| Crystal | Case | Functional | Result |
|---|---|---|---|
| gaseous SiH3Cl⁺ | doublet, cation of: chlorosilane | ωB97X-D3(BJ) | shortest centre–ligand Si–H bond distance 1.466 Å; longest center-to-ligand Si–H distance 1.598 Å; Si–Cl interatomic distance 2.047 Å; smallest ∠(Cl–Si–H) 73 °; largest Cl–Si–H bond angle 114 °; smallest ∠(H–Si–H) 111 ° |
| gaseous SiH3(OiPr)⁺ | doublet, cation of: isopropoxysilane | ωB97X-D3(BJ) | shortest centre–ligand Si–H bond distance 1.468 Å; longest center-to-ligand Si–H distance 1.479 Å; Si–O interatomic distance 1.759 Å; smallest ∠(H–Si–H) 113 °; maximum bond angle θ(H-Si-H) 116 °; smallest ∠(H–Si–O) 103 ° |
| gaseous SiH2I2⁺ | doublet, rearranged, cation of: diiodosilane | ωB97X-D3(BJ) | minimum interatomic separation between Si and H 1.466 Å; minimum interatomic separation between Si and I 2.438 Å |
| gaseous SiH3(iPr-amd) | name: (N,N'-diisopropylacetamidinato)silane | ωB97X-D3(BJ) | shortest centre–ligand Si–H bond distance 1.481 Å; longest center-to-ligand Si–H distance 1.494 Å; shortest centre–ligand Si–N bond distance 1.766 Å; longest center-to-ligand Si–N distance 2.531 Å; smallest ∠(H–Si–H) 106 °; maximum bond angle θ(H-Si-H) 112 ° |
| gaseous SiH3(NHiPr) | - | PBE0-D3(BJ) | shortest Si-H distance, centre to ligand 1.485 Å; upper end of the range of central Si to ligand H distances 1.495 Å; Si-N bond length (central atom to ligand) 1.714 Å; partial charge on the central Si from IAO population analysis 0.79 e; Q_Bader of the central Si 2.83 e |